formula  space group  theory  remark  energy relative to the composition-weighted average of Ge2Sb2Te5 and Ge2Bi2Te5 in their Cm forms [meV atom⁻¹]
Ge2BiSbTe5  Cm  r2SCAN  doubtful: the k-mesh, or the interpolation on it, may be too coarse  3.480